Calculations on trigonal ordered Cd₀.₅Hg₀.₅Te (P3m1, #156) with DFT-LDA (remark: without LO-TO splitting) yield a highest Γ-point phonon frequency of 158 cm⁻¹. With SevenNet-l3i5 (machine-learned potential), we obtain for tetragonal Cu₂GaN₂I (I4̄m2, #119) (remark: without LO-TO splitting) a highest Γ-point phonon frequency of 409 cm⁻¹.